At the r2SCAN+U level, Magnéli phase Ti6O11 [P-1] shows an electron DOS mass m_de of 4.6 m0, a N_c at 300 K of 2.5e+20 cm^-3, a CB1–CB2 separation within the CBM spin channel of 0.00 eV, a hole eff. mass of 3.6 m0, a valence-band density-of-states effective mass of 6.0 m0 and a valence-band effective DOS at 300 K of 3.7e+20 cm^-3.